tetragonal MgIr2O6 [P42/mnm], (100) face
functional: r²SCAN
electron work function: 6.20 eV

trigonal Zr25Te48 [P-31m]
functional: r²SCAN
ΔHf: -1.05 eV per atom

GdTa3O9 [P21/m]
functional: HSE
calculated E_gap: 4.88 eV

trigonal ZnFe3Ga28N32 [P3m1]
functional: GGA-PBEsol
remark: the magnetic order is undecided
maximum local moment m_max: 3.27 Bohr magnetons
saturation magnetization: 0.07 T
abs((N_↑ − N_↓)/(N_↑ + N_↓)) at EF: 26 %
FM stabilisation energy against the most favourable competing order: 0.0 meV per magnetic atom